Computed values

Formula & Space group & Case & Theory & Remark & Result \\
\hline
fluorinated monoclinic HfO$_2$($\bar{1}$11) with a surface F density of 18.3 × 10¹⁴ cm⁻² & - & surface Hf atom (bonded to 5 F and 3 O, and to N of the adsorbate; 1.6 Å below the adsorbate-free surface's top heavy atom) beside intact adsorbed N2H4, adsorption density 0.76 nm⁻² & HSE06 ΔSCF on r2SCAN+rVV10 geometries & its lab check passed, but had no case like this; the surface is metastable, as it has a lower form; a bond of the surface opens; less sure for a transition metal in a compound & Hf 4f7/2 chemical shift referenced to the substrate's own Hf 4f7/2 line 1.05 eV \\
N on Si's site with added H near the interface of nitrided SiO2 on Si(001) & - & 2.6 Å into the Si from interface 1 & r2SCAN meta-GGA & one site in one model; includes a wider rearrangement of the stack; its rebonding leaves an atom further out short of a bond; the passivant doesn't stay bonded at the defect; not checked against measurements & hydrogen binding energy (positive when bound, relative to the free atom) for a charge-conserving reaction at q = +1 3.95 eV \\
W & Pm-3n & He trapped at a vacancy, the lowest of the inequivalent W sites, He next to 14 W, including the vacancy's formation, He taken from He gas & PBEsol on rescaled r2SCAN geometries & not checked against measurements & E$_{sol}$ (no ZPE) 5.47 eV; solution energy E$_{sol}$ with r²SCAN ZPE 5.55 eV \\
Hf (hafnium metal) & P6$_3$/mmc, No. 194 & substitutional gallium atom (Ga$_{\mathrm{Hf}}$) & optB86b-vdW on r2SCAN geometries & not checked against measurements & solution energy of Ga relative to bulk Ga -0.59 eV \\
In-As bond breaking by HBr(aq) in InAs modeled as an In(OH)$_2$(H$_2$O)-AsH$_2$ cluster & - & 1 M pre-complexed etchant, +3 explicit H2O, new metal-ligand bond forms first & ωB97M-V/SMD//B3LYP-D4 & this method missed its lab check; includes the metal's uptake of water; the metal may hold too few waters & Gibbs free energy of the first transition state (In-Br bond formation) relative to the separated reactants at 25 °C -42.6 kJ/mol; relative free energy of the bond-intact second intermediate bearing a new non-aqua ligand on the metal (25 °C, sum of isolated reactants set to zero) -25.1 kJ/mol; Gibbs energy ΔG of the post-reactive complex relative to the reactants at infinite separation (25 °C) -28.8 kJ/mol \\
unmodified rhodium (111) & - & ordered monolayer of the carboxylic acid C3H6O2 (R-COOH → RCOO* + ½ H2, R = ethyl), coverage 5.36 molecules nm⁻², 1 per surface cell & rev-vdW-DF2 & this kind of calculation missed its lab check & height of the monolayer's topmost atom above that of the uncoated surface, excluding hydrogen atoms 4.3 Å \\
(101)-oriented α-cristobalite SiO$_2$ with 4.9 × 10¹⁴ surface NH$_2$ groups/cm² & - & N atom (in C6H18N3Sn; bonded to 2 C and Sn; one of 3 alike) of the adsorbed product of the step N-H* + Sn(NMe2)4 → N-Sn(NMe2)3* + HNMe2, adsorption density 0.61 nm⁻² & r2SCAN+rVV10 & one of several forms of this termination; the surface is metastable, as it has a lower form; the product may have lower forms & bond distance R(N–C) 1.45 Å; bond distance R(N–Sn) 2.03 Å; vertical position with respect to the top non-H surface atom prior to adsorption 1.9 Å \\
intermediate in the aqueous oxidation of the Si-H bond of Si(SiH3)2(OH)-H (a cluster model of silicon) by H2SO5 & - & 3 further explicit waters, etchant at 1 mol/L, its parts already together, multistep oxidation; at this point: adduct & B3LYP-D4/C-PCM & - & length of the Si–H bond to the leaving group 1.477 Å \\